Computed values

Calculations on GeH4 adsorbate on non-crystalline SiO2 with an areal density of 4.1 OH groups per nm² (molecular adsorption, coverage 0.69 nm⁻²) with r2SCAN+rVV10 (remark: one small patch, and a learned potential made the glass; the surface is metastable, as it has a lower form) yield a shortest nonbonded distance from adsorbate Ge to surface O of 3.29 Å and a largest change in Ge-H bond length on adsorption of 0.011 Å.